Calculated properties

When orthorhombic Ca₃Mn₂O₇ [Cmc2₁] (+3% [001] uniaxial strain, lateral dimensions fixed) is calculated with PBEsol, the largest on-site spin moment is 2.658 μB, the total energy per atom referenced to zero strain is 6.275 meV/atom and the stress along the uniaxial loading direction (positive for tension) is 6.449 GPa.